Calculated properties

Crystal & Symmetry & Case & Method & Result \\
\hline
rock-salt TiN & Fm-3m & -2% uniaxial strain along [001] & SevenNet-l3i5 (machine-learned potential) & E$_{strain}$ 5.325 meV per atom; stress along the uniaxial loading direction (positive for tension) -9.266 GPa \\
K$_2$NiO$_2$ & I4/mmm, tetragonal & -2% biaxial strain parallel to (001) & PET-OMat-S (machine-learned potential) & E$_{strain}$ 2.643 meV per atom; half-trace of the in-plane stress tensor (compression negative) -1.094 GPa \\
CdMnS$_3$Zn & Imm2, orthorhombic & -1.5% biaxial strain parallel to (001) & PET-OMat-S+D3(BJ) (machine-learned potential) & E$_{strain}$ 1.637 meV per atom; half-trace of the in-plane stress tensor (compression negative) -0.823 GPa \\
GeSiTaTi & Pmmm, orthorhombic & under biaxial strain of +2% in the (001) plane, other dimensions fixed & PET-OMat-S (machine-learned potential) & E$_{strain}$ 11.26 meV per atom; half-trace of the in-plane stress tensor (compression negative) 5.531 GPa \\